Computed values

Q: What does r²SCAN+rVV10 give for WO3(001) with a c-BN(110) overlayer?
A: The work of separation is 0.522 J/m², the shortest distance across is 1.58 Å and the interface dipole is 0.584 eV.